Compound	Symmetry	Theory	Remark	Result
ordered KAlS$_{1.5}$Te$_{0.5}$	C2	HSE06	doubtful	direction-averaged hole mass m$_h$ (harmonic mean) 2.717 m0
HgLiRbKF$_6$	P4/nmm	r2SCAN	-	calculated band gap 0.0 eV
La$_2$Rh$_2$PdGe$_3$ (lanthanum rhodium palladium germanide)	Amm2	PET-MAD-S 1.6 (machine-learned potential)	-	volume 20 Å3/atom
Ag3NbS3Se	R3m	HSE06	-	volume 29 Å3/atom